Calculated properties

Cu$_6$AuAl$_2$ [P$\bar{1}$], Au-197 Moessbauer spectrometry
functional: r2SCAN
quadrupole splitting (Au): 0.97 mm/s
field gradient Vzz (Au): 8.08 ×10²¹ V/m²
field gradient's asymmetry (Au): 0.89

AuSe$_4$S$_2$Cl$_2$ [P$\bar{1}$], Au-197 Moessbauer spectrometry
functional: r2SCAN+rVV10
quadrupole splitting (Au): 2.34 mm/s
field gradient Vzz (Au): 22.1 ×10²¹ V/m²
field gradient's asymmetry (Au): 0.11